First-principles data

| Crystal | Space group | Method | Volume [Å³/atom] |
|---|---|---|---|
| orthorhombic AuY<sub>2</sub>Zn | Pmma | DFT-r2SCAN | 23 |